[DFT (r2SCAN)] Ba₂Ir₃O₉ (I23, #197), F dopant on an O site (F_O) (site 1 of 2), 1 in 18: ΔE_sub = -1.32 eV
[MS0] SbSe₂, neutral Sb-site vacancy (V_Sb) in a sheet, 48-atom cell: work function φ = 5.35 eV
[DFT (r2SCAN)] AgPd₁₅Sn₄ (P4/mmm, #123): lattice parameter along the a axis = 4.004 Å, cell parameter along the c axis = 19.86 Å
[HSE03+SOC] vanadium disilicide (P3₂12, #153), Zr dopant on a vanadium site (Zr_V), 1 in 9: electronic density of states near the Fermi level (within about 0.4 eV) = 0.324 states/eV per atom
[AM05] Al₂Ru₃Ti (P4/mmm, #123), neutral Al-on-Ru antisite defect (Al_Ru) (next to 8 Al), 24-atom cell, from the pure elements (remark: doubtful: it includes the strain energy of another functional's geometry): energy of formation = 0.04 eV
[HSE06+D3] phosphonium bromide (P4/nmm, #129): CBM effective mass = 0.46 m_e
[DFT (r2SCAN)] anticotunnite dimagnesium silicide (010) surface, 4.2 Å film: IP = 3.22 eV
[HSE12] ordered Ta₀.₅Nb₀.₅N (101̄0) surface (P6̄2m, #189), 14.6 Å film: theoretical VBM–CBM gap = 0.00 eV